First-principles data

Task: estimate the HSE06 result for orthorhombic In2Ga2NSb3 in Pmm2.
Answer: highest zone-center phonon frequency of the computed cell 507.1 1/cm

Q: What does PET-OMAD-S (machine-learned potential) give for MgCu2Al in C2/m?
A: The highest zone-center phonon frequency of the computed cell is 317.8 1/cm.

Task: estimate the rVV10 result for HfVI6 in C2/m (-0.75% biaxial strain in the (0001) plane).
Answer: highest zone-center phonon frequency of the computed cell 204.1 1/cm, highest spin magnetic moment among all atomic sites 2.494 μB, elastic strain energy 0.460 meV per atom and mean in-plane stress σ∥ (positive = tensile) -0.272 GPa

Task: estimate the r2SCAN result for orthorhombic K2PdS2 in Cmc21.
Answer: highest zone-center phonon frequency of the computed cell 324.1 1/cm

Task: estimate the PET-OMat-S (machine-learned potential) result for InGa2N2Sb in Imm2.
Answer: highest zone-center phonon frequency of the computed cell 657.6 1/cm

Q: What does r2SCAN give for LiScTe2 in P-3m1?
A: The highest zone-center phonon frequency of the computed cell is 306.8 1/cm.

Task: estimate the PBEsol result for orthorhombic La2In3AgS8 in Imm2.
Answer: highest zone-center phonon frequency of the computed cell 325.1 1/cm and excess enthalpy over a mechanical mixture of F-43m La5AgS8 and F-43m In5AgS8 63.49 meV per atom

Task: estimate the r2SCAN result for Mg2Zn2STeSe2 in Pmm2.
Answer: highest zone-center phonon frequency of the computed cell 343.1 1/cm and excess enthalpy over a mechanical mixture of Pmm2 Mg2Zn2STe3 and Pmm2 Mg2Zn2SSe3 10.61 meV per atom

Q: What does MACE-MPA-0 (machine-learned potential) give for cubic ordered Mg0.25Cd1.75C in P-43m?
A: The highest zone-center phonon frequency of the computed cell is 297.3 1/cm.

Task: estimate the r2SCAN result for rhombohedral ordered Sn0.75Ge0.25O2 in R-3.
Answer: highest zone-center phonon frequency of the computed cell 691.3 1/cm and excess enthalpy over a mechanical mixture of Pa-3 SnO2 and Pa-3 GeO2 4.001 meV per atom

Q: What does PET-OMat-S (machine-learned potential) give for triclinic Mg2HgSeTe2 in P1?
A: The highest zone-center phonon frequency of the computed cell is 267.7 1/cm.

Q: What does HSE06 give for orthorhombic AgCrO2 in Cmcm?
A: The highest zone-center phonon frequency of the computed cell is 691.3 1/cm and the highest spin magnetic moment among all atomic sites is 2.614 μB.

Q: What does r2SCAN give for monoclinic Pb2CdS2Te in Cm?
A: The highest zone-center phonon frequency of the computed cell is 228.2 1/cm.

Q: What does HSE06+D3 give for monoclinic ordered SiTe1.5S0.5 in Cm (remark: doubtful: it relaxed to a cell whose proportions differ from the given one's by over 8%)?
A: The highest zone-center phonon frequency of the computed cell is 538.3 1/cm and the excess enthalpy over a mechanical mixture of Ibam SiS2 and Ibam SiTe2 is 21.03 meV per atom.

Task: estimate the PET-OMat-S (machine-learned potential) result for Sc2ZrPd2Pt in Immm.
Answer: highest zone-center phonon frequency of the computed cell 217.7 1/cm

Q: What does HSE06 give for tetragonal LaCr2Ge2C in P4/mmm (remark: doubtful: the cells may be in different spin or electronic states, so their differences needn't come from the stated change)?
A: The highest zone-center phonon frequency of the computed cell is 542.8 1/cm.

Task: estimate the HSE06 result for monoclinic CdIn2SiAsP3 in Cm.
Answer: highest zone-center phonon frequency of the computed cell 462.9 1/cm and excess enthalpy over a mechanical mixture of I-42m CdIn2SiAs4 and I-42m CdIn2SiP4 3.396 meV per atom

Task: estimate the PBEsol result for Ba3SrCaO5 in Cm.
Answer: highest zone-center phonon frequency of the computed cell 347.4 1/cm

Q: What does PET-OMAD-S (machine-learned potential) give for Sc3IrPt2 in C2/m?
A: The highest zone-center phonon frequency of the computed cell is 302.7 1/cm.

Q: What does PBEsol give for tetragonal La2NiPtBi2 in P-4m2?
A: The highest zone-center phonon frequency of the computed cell is 158.4 1/cm and the excess enthalpy over a mechanical mixture of F-43m LaNiBi and F-43m LaPtBi is 11.13 meV per atom.

Q: What does HSE12 give for tetragonal ordered HfAuIn0.5Ga0.5 in P-4m2?
A: The highest zone-center phonon frequency of the computed cell is 194.0 1/cm and the excess enthalpy over a mechanical mixture of F-43m HfAuIn and F-43m HfAuGa is 12.15 meV per atom.

Task: estimate the r2SCAN+D3(BJ)-ATM result for rhombohedral ordered Na0.5Li0.5NbO3 in R3.
Answer: highest zone-center phonon frequency of the computed cell 800.2 1/cm and excess enthalpy over a mechanical mixture of R-3 LiNbO3 and R-3 NaNbO3 8.486 meV per atom

Task: estimate the rVV10 result for tetragonal ordered Sn0.75Ge0.25O in I4mm.
Answer: highest zone-center phonon frequency of the computed cell 499.0 1/cm

Task: estimate the r2SCAN+D4 result for orthorhombic ordered K0.5Rb0.5AgO2 in Amm2.
Answer: highest zone-center phonon frequency of the computed cell 597.7 1/cm and excess enthalpy over a mechanical mixture of Cmcm RbAgO2 and Cmcm KAgO2 6.421 meV per atom